[DFT (PBE)] BaO₆PbSnSr in I-4 (remark: without LO-TO splitting): highest zone-center phonon frequency = 629 cm⁻¹
[MACE-MPA-0 (machine-learned potential)] PdTi₂Zn in P4/mmm (remark: without LO-TO splitting): highest zone-center phonon frequency = 211 cm⁻¹
[PET-OMat-S (machine-learned potential)] A15 AuNb₃ (remark: without LO-TO splitting): highest zone-center phonon frequency = 235 cm⁻¹
[DFT-LDA] β-Bi₂Pd, -1.2% (001) biaxial strain (remark: without LO-TO splitting): highest zone-center phonon frequency = 117 cm⁻¹
[DFT (PBE)] As₂In₆P₃Sb in P31m, -1% (0001) biaxial strain (remark: without LO-TO splitting): highest zone-center phonon frequency = 301 cm⁻¹
[DFT (PBEsol)] O₄SZn in F-43m (remark: without LO-TO splitting): highest zone-center phonon frequency = 1134 cm⁻¹
[DFT-LDA] CdRbSb in P4/nmm, +2.4% biaxial strain in (001), no Poisson relaxation (remark: without LO-TO splitting): highest zone-center phonon frequency = 144 cm⁻¹
[PET-MAD-S 1.6 (machine-learned potential)] ordered PbSe₀.₅Te₀.₅ in R-3m, P = 0.5 GPa (remark: without LO-TO splitting): highest zone-center phonon frequency = 122 cm⁻¹
[DFT (PBE)] MoTe₂, two-dimensional (2D) nanosheet, biaxial in-plane strain ε = -1% (remark: without LO-TO splitting): highest zone-center phonon frequency = 282 cm⁻¹
[DFT (PBEsol)] Ruddlesden-Popper Ba2SnO4 in I4/mmm, -1.5% biaxial strain in the (110) plane (remark: without LO-TO splitting): highest zone-center phonon frequency = 618 cm⁻¹
[MACE-MPA-0 (machine-learned potential)] β-NiZn in Pm-3m, -2.4% axial strain in the [001] direction (remark: without LO-TO splitting): highest zone-center phonon frequency = 218 cm⁻¹
[DFT (PBE)] GeSb2Se4, sheet (remark: without LO-TO splitting): highest zone-center phonon frequency = 212 cm⁻¹